{"formula": "bare Ru(0001) versus AlN(0001), with NH2 on three in four of the top Al atoms and NH3 on the rest", "case": "initial uptake of tricarbonyl(2,3-dimethylbutadiene)ruthenium with no inhibitor, precursor at 10 Pa", "xc": "transition-state theory on r²SCAN+rVV10 (no better than guessing on published processes)", "remark": "this method missed its lab check on sticking probabilities; first steps on ideal surfaces, not a film's selectivity; this approach missed its lab check on selectivity; uptake on AlN may be too low; uptake on Ru(0001) may be too high", "log10 uptake rate on Ru(0001) minus log10 uptake rate on AlN at 150 °C": 19.3, "log10 uptake rate on Ru(0001) minus log10 uptake rate on AlN at 250 °C": 16.4, "log10 uptake rate on Ru(0001) minus log10 uptake rate on AlN at 350 °C": 14.3}